1. layered hexagonal (held flat) Al0.75Sc0.25N with Zr on 6.25% of the cation sites and compensating vacancies on 2.08% of the cation sites, clamped to the wurtzite phase's (0001) plane at +1% biaxial strain, one quasi-random Al32Sc12Zr3N48 cell: HSE06 on r2SCAN+rVV10 geometries (remark: not checked against measurements) highest filled level relative to the wurtzite film's (aligned at the anions) 0.66 eV, lowest empty level relative to the wurtzite film's (aligned at the anions) -0.24 eV